DFT results

Calculations on RbInC2O6 in No. 148 with GGA-PBEsol (remark: doubtful) yield an average electron effective mass of 0.88 m0.